First-principles data

HSE06 on r²SCAN geometries predicts that a Ga atom (neighbours O at 1.86, 1.87, 1.88 and 1.98 Å; H at 1.97 Å; nearest metal Ga at 2.91 Å; 1.97 Å from the defect) at an O vacancy holding one H (charge 0; as H on metal; the missing O was bonded to 3 Ga; nearest metals Ga at 1.5 Å, Ga at 1.7 Å, Ga at 2.7 Å, Ga at 2.8 Å and Ga at 3.4 Å) in glassy Ga₂O₃ (remark: not checked against measurements; a learned potential made the glass; this method's Ga and In couplings were 30 to 70% too small in two measured radicals; the isotropic part lacks core polarization; this form is never the stable one in HSE06) has a ⁶⁹Ga Fermi-contact hyperfine constant of 179 MHz, a principal hyperfine parameter A_ii(⁶⁹Ga), smallest by absolute value of 168 MHz, an intermediate-magnitude ⁶⁹Ga A-tensor principal component of 171 MHz and a principal ⁶⁹Ga HFCC (largest in magnitude) of 199 MHz.